DFT results

| compound | symmetry | system | observed | functional | remark | formation enthalpy [eV per atom] |
|---|---|---|---|---|---|---|
| Cu2CrSbTe4 | R-3m | 1 + 1 superlattice | - | DFT (PBEsol) | - | 0.18 |
| As2CrMn | Pmn21 | - | - | SevenNet-0 (machine-learned potential) | - | -0.29 |
| TaAl2 | Pnma | - | - | r2SCAN meta-GGA | - | -0.32 |
| Co4MoPt | F-43m | - | - | DFT (PBEsol) | - | -0.05 |
| C2CrMoNbTa | P3m1 | superlattice with 2/2 periodicity | - | PET-OMat-S (machine-learned potential) | - | -0.30 |
| GeIr2SiTi2 | P-6m2 | - | - | RPA@r2SCAN | - | -0.78 |
| Al2BeTe4 | I-4 | - | - | PET-OMat-S+D3(BJ) (machine-learned potential) | - | -0.36 |
| BiO4Y | C2/c | - | - | DFT (PBEsol) | - | -2.09 |
| MgSiO3 post-perovskite | Cmcm | - | MgSiO3 (enstatite, Pbca): formation enthalpy = -1545.6 kJ/mol (298 K, assessed for consistency with phase equilibria) | RPA@r2SCAN | - | -2.90 |
| Y6Ga2CN | P4/mmm | 2 + 2 superlattice | - | DFT (PBEsol) | - | -0.81 |
| CoIrLiSi | P3m1 | superlattice with 3/3 periodicity | - | SevenNet-0 (machine-learned potential) | - | -0.53 |
| Ag2Se2SiTe | Cmc21 | - | - | DFT-LDA | - | -0.13 |
| ZrTaSiGe3 | Pmm2 | 1 + 1 superlattice | - | SCAN | doubtful: it includes the strain energy of another functional's geometry | -0.31 |
| K2Na2PoTe | P4/nmm | superlattice with 2/2 periodicity | - | HSE06 hybrid DFT | - | -1.06 |
| Cu2MgS4Sn | P-42m | - | - | DFT (PBEsol) | - | -0.63 |
| HfTiC | R3m | 1 + 1 superlattice | - | r2SCAN meta-GGA | - | -0.78 |